Calculated properties

Task: estimate the HSE06 ΔSCF on r2SCAN+rVV10 geometries result for a surface Ti atom (bonded to 5 O, and to O of the adsorbate; 1.3 Å below the adsorbate-free surface's top heavy atom) beside reacted MoO2Cl2 (split into ClMoO2 (on O and Ti) and Cl (on Ti)) on bare (110)-oriented surface of rutile-structured TiO₂ (adsorption density 0.87 nm⁻²) (remark: its lab check passed, but had no case like this; other products may be lower; less sure for a transition metal in a compound).
Answer: Ti 2p3/2 BE shift from the substrate signal 0.38 eV

Task: estimate the r2SCAN ΔSCF on r2SCAN+rVV10 geometries result for a surface Ti atom (bonded to 5 N, and to C of the adsorbate; level with the adsorbate-free surface's top heavy atom) beside the adsorbed product of the step CoCp(CO)2 → Co(C5H5)(CO)* + CO* on bare TiN(100) (coverage 0.86 per nm²) (remark: its lab check passed, but had no case like this; the product may have lower forms).
Answer: Ti 2p3/2 BE shift from the substrate signal -0.05 eV, initial-state part of BE(Ti 2p3/2) − BE(substrate Ti 2p3/2) -0.04 eV and Ti 2p3/2 core-level shift from the substrate line (final-state part only) -0.01 eV